Computed values

| Crystal | Case | Functional | Remark | Net Ir growth per cycle (200 °C) [atoms/nm²] | Net Ir growth per cycle (400 °C) [atoms/nm²] |
|---|---|---|---|---|---|
| thermal ALD of iridium on Ir(111) with Ir(CH2CHCH2)(CO)3 as the precursor, followed by NH3 and then H2 | doses: 10 Pa for 2 s then 100 Pa for 10 s then 100 Pa for 10 s, with 5 s purges | a mean-field microkinetic model on r²SCAN+rVV10//rev-vdW-DF2 (worse than guessing on published processes) | this model missed its lab check; the model has no sink for the precursor's carbon, so any that stays limits growth; unlimited, CVD-like growth from an endless supply of gas, with solid C favoured | 110 | 220 |